First-principles data

| formula | functional | E − E_start [eV] |
|---|---|---|
| Si: silicon with 2 Al and 1 As added, and 1 Si removed, in charge state +2, structure ebe12a | r2SCAN | -0.56 |
| HfO2: polar orthorhombic HfO2 with 1 C and 1 La added, and 1 Hf and 2 O removed, in charge state +1, structure 60c194 | PBEsol | 0.47 |